compound & space group & system & functional & result \\
\hline
ScInS2 & #166 & - & r2SCAN+rVV10 & ΔHf -1.5 eV atom⁻¹ \\
Li3Cu3Ag & #187 & - & r2SCAN meta-GGA & mass per unit volume 5.49 g/cm^3; signed distance to the hull of all other phases (positive above) 37 meV per atom; cohesive energy 2.80 eV atom⁻¹; Fermi-level density of states 0.30 per eV per atom \\
LiCa3Al6O12 & #186 & - & r2SCAN meta-GGA & absolute ratio of negative- to positive-Grüneisen mode contributions to thermal expansion at 300 K, calculated with r²SCAN 70 %; mean linear thermal expansion coefficient at 300 K within the full quasi-harmonic approximation (r2SCAN) 1.9 ppm/K \\
CdV2O6 & Pbcn & - & r2SCAN+U with the gap of HSE06, with independent particles & film k at 248 nm 1.75; film RI at 248 nm 2.84 \\
RaNiO3 & #194 & temperature: 300 & Boltzmann equation in r2SCAN & direction-averaged lattice contribution to the thermal conductivity at 300 K from Boltzmann transport theory at the r2SCAN level 21.49 W/(m K); smallest principal value of the lattice thermal conductivity tensor at 300 K calculated with the r²SCAN functional 3.14 W/(m K); maximum-to-minimum directional phonon thermal conductivity ratio at 300 K from the r²SCAN functional 18.5; mode-averaged phonon linewidth normalized by frequency at 300 K with the r2SCAN meta-GGA 1.2 %; proportion of κL due to wave-like phonon tunnelling at 300 K (Boltzmann equation, r2SCAN) 0.83 % \\
CdSb2 & #98 & - & HSE06 hybrid DFT & calculated smallest direct gap 0.75 eV \\
InSn2Br5 & #140 & (102) face & r2SCAN+rVV10 & surface formation energy 0.2 J/m2 \\
MoRe2B6 & #166 & - & r2SCAN meta-GGA & volume 9 Å³ per atom \\
KZnGaAl2P4 & #156 & - & DFT (PBEsol) & magnetization M 0.0 Bohr magnetons per atom \\
Rb2Zn2As2Br & #139 & - & r2SCAN meta-GGA & magnetization M 0.0 Bohr magnetons per atom \\
La4YbSi3O13 & #173 & - & r2SCAN meta-GGA & magnetization M 0.0 Bohr magnetons per atom \\
Hg2GaTe3I & P21 & - & r2SCAN+rVV10 & magnetization M 0.0 Bohr magnetons per atom \\